Gd in place of Hf at the 180° domain wall on (100) in polar orthorhombic (Pca21) Hf0.5Zr0.5O2 (with the tetragonal pattern kept and the polar layers in register, cations ordered in planes that alternate along c, charge -1, defect at (0, 0, 0) of the non-polar parent's cell, one defect per 51 Å² of wall) was studied in r²SCAN+rVV10, where its shortest bond of Gd (at its best place at the wall) equals 2.19 Å, its Bader charge of Gd (at its best place at the wall) equals 2.21 e, its shortest bond of Gd (in its preferred domain) equals 2.17 Å and its Bader charge of Gd (in its preferred domain) equals 2.20 e.